DFT results

## GaAlN₂ (space group Pmc2₁, orthorhombic)
r2SCAN+rVV10 results
magnetic moment: 0.00 μB per atom

## Pb₂TiGeO₆ (space group Fm3̄m, cubic)
HSE06 hybrid DFT results
magnetic moment: 0.00 μB per atom

## Cu₃Mg₂TaO₆ (space group P6₃/mcm, hexagonal)
r2SCAN+U results
magnetic moment: 0.00 μB per atom

## B1 lanthanum bismuthide
r2SCAN+rVV10 results
magnetic moment: 0.00 μB per atom

## CsRbHf₆O₁₃ (space group Cm, monoclinic)
r2SCAN meta-GGA results
magnetic moment: 0.00 μB per atom

## Bi2GeO5 (space group Cmc21)
r2SCAN meta-GGA results
magnetic moment: 0.00 μB per atom

## LiTi5C4O2 (space group P-3m1)
r2SCAN meta-GGA results
magnetic moment: 0.00 μB per atom

## Ba₂Ag (space group R3̄m, rhombohedral)
r2SCAN+rVV10 results
remark: the magnetic order is undecided
magnetic moment: 0.08 μB per atom